With harmonic transition-state theory on r2SCAN+rVV10//rev-vdW-DF2, we obtain for SiH<sub>3</sub>N(CH<sub>3</sub>)<sub>2</sub>* dissociation to SiH<sub>2</sub>N(CH<sub>3</sub>)<sub>2</sub>* + H* over Si-precovered, Si-terminated NbSi<sub>2</sub>(10-12) (13.7 adatoms/nm²) (surface cell area 1.53 nm²) (remark: the same calculation in rev-vdW-DF2 missed its lab check on clean surfaces' barriers; the surface itself rearranges; the layer has a lower arrangement that the search missed; the barrier may be too high, as the path starts above the reactants' lowest state; may be too fast, as any rise to the separated fragments isn't counted) a log10 of the forward rate constant in s⁻¹ (200 °C) of 3.1, a log10 of the forward rate constant in s⁻¹ (300 °C) of 4.9 and a log10 of the forward rate constant in s⁻¹ (400 °C) of 6.1.
Calculations on the gas-phase dissociation BMe2(hfac)⁻ → BMe2 + hfac⁻ (hfac: hexafluoroacetylacetonato) with ωB97M-V//ωB97X-D3(BJ) (remark: not checked against measurements) yield a dissociation energy at 0 K of 3.94 eV.
Calculations on an Al-on-Y substitution adjacent to a missing O atom in bixbyite yttria (charge -1, spin 1/2, on the Y site with 6 O at a mean 2.28 Å, about C1 symmetry, nucleus: Y with 5 O at 2.15 to 2.37 Å, 3.62 Å from the atom with the most spin) with r2SCAN on HSE06 geometries (remark: hardly checked against measurements for such a metal; the orbital term is left out, and may be large; the isotropic part lacks core polarization) yield an isotropic ⁸⁹Y hyperfine coupling a of -25.4 MHz and an axial ⁸⁹Y hyperfine coupling b (A∥ = a + 2b) of -3.30 MHz.
Calculations on solid Hf(C11H19O2)4 (C11H19O2 has SMILES CC(C)C(=O)C=C([O-])CC(C)(C)C) (crystalline molecular solid, C2/c symmetry, primitive-cell Z = 2) with rev-vdW-DF2 (remark: this method missed its lab check on differences between like compounds; melting and decomposition are ignored; this method overstates metal-organics' vapor pressures, on average over tenfold; a very soft mode may overstate the entropy and pressure; this functional's sublimation energies depend on the pseudopotentials) yield a log10 of the vapor pressure in Pa (25 °C) of -13.3, a log10 of the vapor pressure in Pa (200 °C) of -0.3 and a log10 of the vapor pressure in Pa (250 °C) of 1.7.
With DFT (r2SCAN), we obtain for diffusion of the interstitial F along the Σ5 (310)[001] symmetric tilt grain boundary in L12 Al3Sc (remark: not checked against measurements) a migration barrier (along [1-30]) of 1.45 eV.
Calculations on the reaction Ni* + 2 F* + 2 H(Me2amd)(g) → Ni vacancy + Ni(Me2amd)2(g) + 2 HF(g) (Me2amd = N,N'-dimethylacetamidinate) at a top Ni atom (originally bonded to 5 F) on (110) NiF<sub>2</sub> (1.20 nm² surface cell) with r2SCAN+rVV10 (remark: this method missed its lab check on which materials etch) yield an overall reaction energy per atom removed of 4.81 eV.
With G0W0@ωB97X-D3(BJ)//ωB97X-D3(BJ), we obtain for gaseous CClI2 (name: chlorodiiodomethyl radical) (remark: not checked against measurements) a binding energy of occupied level 7 (counted from the highest, with levels of like energy grouped) of 11.5 eV, a binding energy of occupied level 8 (counted from the highest, with levels of like energy grouped) of 13.3 eV, a binding energy of occupied level 9 (counted from the highest, with levels of like energy grouped) of 14.2 eV, a binding energy of occupied level 10 (counted from the highest, with levels of like energy grouped) of 14.4 eV, a binding energy of occupied level 11 (counted from the highest, with levels of like energy grouped) of 14.6 eV and a binding energy of occupied level 12 (counted from the highest, with levels of like energy grouped) of 14.7 eV.
With HISS, we obtain for a Br-on-O substitution in β-gallium(III) oxide (at the O site with 3 Ga neighbors (average distance 1.91 Å), spin moment 0 μB in the +3 charge state and 1 μB in the +2 charge state) (remark: one charge is never the lowest (negative U); one vibration describes it poorly; from an extrapolated curve; such barriers missed their lab check, and real ones can be far lower) a classical capture barrier from the configuration-coordinate curves (electron capture at charge +3) of 0.25 eV and a Marcus capture barrier (electron capture at charge +3) of 0.12 eV.
With DFT (r2SCAN), we obtain for cobalt aluminide (Pm-3m, No. 221) (constant hydrostatic P = 4 GPa, tension ∥ [100], other σ<sub>ij</sub> relaxed, σ and ε referenced to the state under P alone) (remark: run without spin, though a magnetic state lies lower at the highest stress) a volume change (at 1% tensile strain) of 0.4 %, a volume change (at 2.5% tensile strain) of 1.1 %, a volume change (at 5% tensile strain) of 2.0 %, a volume change (at 7.5% tensile strain) of 2.9 %, a volume change (at 10% tensile strain) of 3.7 % and a volume change (at 12.5% tensile strain) of 4.6 %.
With r2SCAN-D4/SMD//B3LYP-D4, we obtain for aqueous-phase Si–C bond cleavage by H2O in a Si(OH)<sub>3</sub>-CH<sub>3</sub> cluster model of low-k organosilicate glass (4 additional explicit water molecules, pure water, direct pathway without an adduct) (remark: this method missed its lab check) a Gibbs energy of the reactant complex relative to the separated reactants (25 °C) of 7.2 kJ/mol, a Gibbs energy of the transition state relative to the separated reactants (Si-O forms, Si-C breaks and 2 H transfers, 25 °C) of 183.6 kJ/mol and a Gibbs energy of the product complex relative to the separated reactants (25 °C) of -79.2 kJ/mol.
With harmonic transition-state theory on r2SCAN+rVV10//rev-vdW-DF2, we obtain for the reaction CH3CH(CH3)NC(CH3)N* → CH3CH(CH3)NCCH3* + N* on Al/Cu-terminated θ-CuAl2(101) (remark: the same calculation in rev-vdW-DF2 missed its lab check on barriers; the surface itself rearranges; a lower minimum than the products' lies just after the saddle) a log10 of the backward rate constant in s⁻¹ (300 °C, per site at unit coverages) of 2.0.
Calculations on a freestanding (010)-oriented ZrO<sub>2</sub> thin film 6 cation layers thick, cut from the ferroelectric orthorhombic Pca2_1 phase (bare slab, polar direction along c) with r2SCAN+rVV10 (remark: not checked against measurements; it may have no barrier to the lower form; only metastable) yield a surface energy (mean of both faces) of 2.09 J/m2, an energy relative to the bulk monoclinic (P21/c) phase of 618.5 meV per cation, an energy above the lowest structure found for this film of 76 meV per cation and a magnitude of the difference between its faces' vacuum levels of 0.00 eV.
Calculations on the reaction Sc* + F* + HNMe2(g) → Sc(NMe2)* + HF(g) at a top Sc atom (originally bonded to 6 F) on ScF3(100) at its sixfold site (1.62 nm² cell) with rev-vdW-DF2//r2SCAN+rVV10 (remark: not checked against measurements) yield a reaction energy of the ligand's uptake of 1.16 eV.
Calculations on an O atom (bonded to C; one of 3 alike) of intact adsorbed Co(CO)3(NO) on bare (111)-oriented iridium surface (coverage 0.98 × 10¹⁴ cm⁻²) with RPBE ΔSCF on r2SCAN+rVV10 geometries (remark: its lab check passed, but had no case like this; at best metastable, as a reacted form is lower) yield a core-level O 1s binding energy (from the Fermi level, calibrated to one measured line) of 531.27 eV.
Calculations on Y on Mg's site in MgZn3Se4 (P-43m) (an ordered alloy) with r2SCAN with HSE06 band edges (remark: this method missed its lab check) yield a highest stable charge of 1 e and a lowest stable charge of 0.00 e.
Calculations on an O vacancy holding one H in amorphous Sn-Zn oxide (Sn:Zn = 2:1) with HSE06 (relaxed in HSE06) (remark: a learned potential made the glass; not checked against measurements; the RPA puts such levels lower in energy; some of its traps are shallow in r2SCAN, and may ionise in a larger cell; at some sites another trap is over 1 eV lower) yield a standard deviation over sites of the transition level (+1/-1) of 0.31 eV and a standard deviation over sites of the transition level (+1/-1, after any downhill hop at each charge) of 0.36 eV.